first transition state in the aqueous oxidation of the Si-As bond of SiH2(OH)-AsH2 (a cluster model of arsenic-doped silicon) by HO2⁻, 3 further explicit waters, etchant at 1 mol/L, multistep oxidation; at this point: Si-O forms / B3LYP-D4/C-PCM / Si-As distance (bond to the leaving group): 2.379 Å / magnitude of the imaginary frequency: 78 cm-1 / Si-O distance (forming bond): 2.482 Å / angle between the forming bond and the bond to the leaving group: 78 degrees
intermediate in the aqueous cleavage of the Si-As bond of SiH2(OH)-AsH2 (a cluster model of arsenic-doped silicon) by HF2⁻, 3 further explicit waters, etchant at 1 mol/L, associative path; at this point: adduct / B3LYP-D4/C-PCM / Si-As distance (bond to the leaving group): 2.402 Å / Si-F distance (new bond): 1.765 Å / angle between the new bond and the bond to the leaving group: 91 degrees